Crystal	Symmetry	Case	Theory	Remark	Result
gallium arsenide	-	erbium atom occupying a gallium lattice site (Er_{Ga}), neutral, 1e20 defects/cm³	r2SCAN + T-matrix and Boltzmann transport	this method missed its lab check	κ_L (300 K, defect mass perturbation only) 28.4 W/(m K); lattice thermal conductivity κ_L at 300 K including only the force-constant perturbation of the defect 22.8 W/(m K)
rhodium metal	No. 225	unsupported 3.08-nm-thick nanosheet with (111) faces, made, 14 atomic layers	PBEsol on rescaled r2SCAN geometries	functionals differ widely on its moments	maximum magnetic moment per atomic site 0.00 μB
isolated system of one neutral chromium atom and one neutral molybdenum atom	-	lowest electronic state found, relative to the separate atoms	scalar-relativistic r2SCAN	not checked against measurements	E_int at R = 0.25 Å 10321.4 eV; E_int at R = 0.3 Å 6820.8 eV; E_int at R = 0.35 Å 4544.7 eV; E_int at R = 0.4 Å 3161.8 eV; E_int at R = 0.45 Å 2270.5 eV; E_int at R = 0.5 Å 1663.1 eV
ligand exchange reaction [Co(H2O)6]²⁺ + CH4N2S → [Co(CH4N2S)(H2O)5]²⁺ + H2O in water	-	ligand, in any protonation state: thiourea	ωB97M-V/SMD//B3LYP-D4 with no outer waters	this method missed its lab check; the method's mean absolute error on like measurements is 8.1 log units	common logarithm of the equilibrium binding constant at 25 °C 0.0; standard free energy of reaction (ΔG°_r, 25 °C) -0.2 kJ mol⁻¹
stack of two identically oriented BN monolayers gliding from the Ab Bc to the Ab Ca arrangement	-	under a vertical pressure of 0.5 GPa, sites lettered from the bottom, anions in capitals	DFT (LDA)	not checked against measurements	2D stiffness coefficient C11 of a single layer 299.1 N/m; 2D stiffness coefficient C12 of a single layer 70.7 N/m
hcp zinc	No. 194	-	RPBE + Boltzmann transport with electron-phonon scattering	-	phonon-limited electrical resistivity along a at 295 K 7.32 μΩ·cm; ρ_c(295 K), phonon-limited 10.3 μΩ·cm; phonon-limited resistivity 3/Tr(σ) at 295 K 8.10 μΩ·cm; electron mean free path λ at 295 K, from the ρλ product and the phonon-limited resistivity 11.9 nm
electron-impact ion-pair formation from gas-phase AsF4 giving AsF3⁺ and F⁻	-	-	ωB97M-V//ωB97X-D3(BJ)	not checked against measurements	thermochemical onset at 0 K 10.42 eV
amorphous Al2O3 with 7.2 OH/nm²	-	reaction CH3O3S* + H2 → MeSO3H + H* at a full inhibitor layer of methanesulfonic acid (bound by MeSO3H + OH* → CH3SO3* + H2O; 3.6 per nm²), 1.11 nm² cell, gas at 10 Pa	transition-state theory on rev-vdW-DF2//r2SCAN+rVV10	r2SCAN+rVV10 missed its lab check on layers' densities and losses; one patch of a glass that a learned potential made; the reference surface relaxed to a lower form; the slab has a lower form	Arrhenius desorption energy E_des of the gaseous product, T = 250 °C 0.99 eV; log10 of the first-order rate constant for desorption of the gaseous product in s⁻¹ at 250 °C 8.4
Si4O5N2 on Si(001)	-	Si dangling bond (backed by three Si, a model of the Pb1 centre) with added O near the interface, 1.1 Å into the Si from interface 2	HISS	one site in one model; the site was built around H, so may be tight; a lower structure may be missing; the passivant also bonds to other atoms; not checked against measurements	passivation energy relative to O2 molecules (negative if exothermic) with the Fermi level at Si midgap -2.64 eV; passivation reaction energy (negative if exothermic) from H2O, releasing H2 (Fermi level at mid-gap of Si) 0.12 eV
splitting of an adsorbed C2H4 molecule into 2 CH2 adspecies on Mo(321)	-	-	RPBE//rev-vdW-DF2	not checked against measurements	ΔE_rxn (species adsorbed separately) -0.12 eV
Al-terminated θ-CuAl2(110) / 4 atomic planes of W2N (fcc metal with ordered N in half of its octahedral holes)(001) / Al-terminated θ-CuAl2(110) junction	-	listed from the bottom up, matched at 5:6:5 surface cells, strained by up to 3.7%, each crystal's close-packed rows turned from the last one's by 16° then 16°	PBEsol + Landauer transport	the same calculation in r2SCAN missed its lab check on sharp joins of pure metals; an idealized interface; may not be converged; a lower structure may exist	Sharvin-corrected specific resistance 3.55 fΩ m²; mean electron reflectivity 76.6 %; conductance per area from the Landauer formula 0.2162 ×10¹⁵ S/m²
monoclinic hafnia	-	rhenium atom occupying a hafnium lattice site (Re_{Hf}), net spin 0 μB at charge +3 and 1 μB at charge +2	DD-r2SCAN	-	E(+2/+3) - E_VBM 1.50 eV; E_CBM - E(+2/+3) 5.08 eV
clean W(110)	-	reaction [C2H5O]* + Ru(tmm)(CO)3 → [C2H5O]Ru(tmm)(CO)2* + CO (Ru(tmm)(CO)3 = tricarbonyl(trimethylenemethane)ruthenium) at a full inhibitor layer of ethanol (bound by EtOH → C2H5O* + ½ H2; 6.7 per nm²), less one molecule per cell,, 1.48 nm² cell	rev-vdW-DF2//r2SCAN+rVV10	not checked against measurements; from a constrained structure, not a true saddle; the reference layer relaxed to a lower form	TS energy relative to separated reactants 4.17 eV; reaction barrier from the adsorbed state 4.41 eV
HfPtAl	P-62c	r2SCAN structure	PBEsol + Boltzmann transport with a constant mean free path	not checked against measurements	transverse ordinary magnetoresistance Δρ/ρ_0 (three-axis mean, B × mean free path = 100 T·nm) 2.0 %; transverse ordinary magnetoresistance Δρ/ρ_0 (three-axis mean, B × mean free path = 1000 T·nm) 62 %; three-axis-averaged longitudinal orbital magnetoresistance at Bλ = 100 T·nm 0.88 %; three-axis-averaged longitudinal orbital magnetoresistance at Bλ = 1000 T·nm 17 %
dissociative electron attachment to gas-phase SnCl3(OSiH3) producing SnCl3⁻ and SiH3O	-	-	B2GP-PLYP-D3(BJ)//ωB97X-D3(BJ)	not checked against measurements	thermochemical onset at 0 K -0.25 eV
β-Si3N4(0001) slab terminated by 6.0 NH2 and 6.0 NH per square nanometer of surface	-	surface N atom (bonded to 2 H and Si, and to Si of the adsorbate; donating an H bond to N; level with the adsorbate-free surface's top heavy atom) beside intact adsorbed SiH2, coverage 0.67 per nm²	PBEsol ΔSCF on r2SCAN+rVV10 geometries	its lab check passed, but had no case like this	BE(N 1s) relative to E_vac of the surface prior to adsorption (single-line experimental calibration) 403.02 eV; nitrogen 1s core-electron binding energy shift (ΔCEBE) from the same level in the substrate 2.47 eV